{"formula": "L10 NiPt", "sg": "P4/mmm", "case": "+3% shear strain between [001] and [100]", "xc": "LDA", "net magnetic moment μ [μB/atom]": 0.34, "measured": "unstrained NiPt (disordered, Fm-3m): saturation moment per atom 0.25 μB (disordered, vibrating sample magnetometer)"}
{"formula": "C14H4Se12", "sg": "P2_1", "xc": "r2SCAN+D3(BJ)", "harmonic average of the effective mass of holes over crystal directions [mₑ]": 0.989}
{"formula": "CdZnSeTe", "sg": "P4/nmm", "xc": "r²SCAN", "D_calc [g/cm3]": 6.835, "mean distance to the closest neighbouring atom [Å]": 2.767, "lattice parameter a [Å]": 4.027, "cell parameter along the c axis [Å]": 11.52, "average distance from the Zn site to its 6 nearest neighbors [Å]": 2.851}
{"formula": "AgBC4PN3", "sg": "R3m", "case": "+2.4% uniaxial strain along [11-20]", "xc": "GGA-PBEsol", "theoretical band gap [eV]": 3.62}